First-principles data

## GaInAsSb [Cm, no. 8], +3% biaxial strain in the (010) plane
PET-OMat-S (machine-learned potential) results
total energy per atom referenced to zero strain: 14.36 meV/atom
⟨σ∥⟩ (tension positive): 2.479 GPa

## SiGe [Pmma, no. 51], +0.5% biaxial strain in the (001) plane
GGA-PBE results
a-axis lattice constant: 3.976 Å
b-axis lattice constant: 3.982 Å
c lattice constant: 5.578 Å
calculated density: 3.787 g/cm^3
mean NN distance: 2.410 Å
smallest first-neighbour distance of silicon: 2.391 Å

## TiZrHf2O8 [P-42m, no. 111], -1.5% biaxial strain in the (001) plane
DFT-LDA results
CBM effective mass: 1.96 m₀

## AlInP2 [R3m, no. 160], +2.4% uniaxial strain along [11-20], other dimensions held
r2SCAN+rVV10 results
directional harmonic mean hole mass ⟨1/mh*⟩⁻¹: 0.284 m₀
total energy per atom referenced to zero strain: 5.631 meV/atom
uniaxial stress (tension positive): 3.229 GPa

## Al12MoNbTi2 [P4/mmm, no. 123]
GGA-PBEsol results
calculated density: 4.112 g/cm^3
mean NN distance: 2.688 Å
a-axis lattice constant: 3.801 Å
c lattice constant: 17.01 Å
mean bond length between the Nb site and its 12 nearest neighbours: 2.812 Å

## RuPdGe [P6_3/mmc, no. 194]
GGA-PBEsol results
heat of formation: -0.1 eV per atom

## wurtzite InSb
GGA-PBE results
incompressibility: 37 GPa
measured: InSb (F-43m): bulk modulus 48.31 GPa

## GaIn3Se4, 2D sheet
HSE06@PBE results
theoretical band gap: 2.4 eV